We ran rev-vdW-DF2 on solid Pb(C15H27Si)2 (C15H27Si has SMILES Cc1c(C)c([Si](C)(C)C(C)(C)C)[c-](C)c1C) (molecular crystal in P21/c with Z = 2 in the primitive cell, ordered approximant of a disordered structure) and found that its ⟨Pb–C⟩ is 2.767 Å, its shortest non-bonded C...H distance between molecules is 2.65 Å, its shortest intermolecular d(H···H) is 2.25 Å and its shortest intermolecular d(C···C) is 3.63 Å.